Computed values

At the r²SCAN+rVV10//rev-vdW-DF2 level, the reaction MoH2Cp2* → MoH2(Cp)* + (Cp)* on Mo(110) precovered with 1.7 (Cp) per nm² (1.75 nm² cell) (remark: the same calculation in rev-vdW-DF2 missed its lab check on clean surfaces' barriers; an adsorbate's ring lies on the surface, and has nearly left its metal) shows a transition-state energy relative to the adsorbed reactant of 0.33 eV.

According to optB88-vdW//rev-vdW-DF2, (CH3)2NNH2* → N(CH3)2* + NH2* over Ru(0001) precovered with acetylacetonate at 2.5 nm⁻² (1.59 nm² cell, acac: acetylacetonate) (remark: the same calculation in rev-vdW-DF2 missed its lab check on clean surfaces' barriers) has a transition-state energy relative to the adsorbed reactant of 0.38 eV.

At the rev-vdW-DF2 level, the reaction Rh(hfac)(CO)2* → Rh(hfac)(CO)* + CO* on Rh(111) precovered with 11.4 Al per nm² (1.57 nm² cell, hfac: hexafluoroacetylacetonate) (remark: this method missed its lab check on clean surfaces' barriers; the surface itself rearranges; it may split as it lands; the layer has a lower arrangement that the search missed; the search may have missed a lower arrangement of the layer) shows a transition-state energy relative to the adsorbed reactant of 0.57 eV.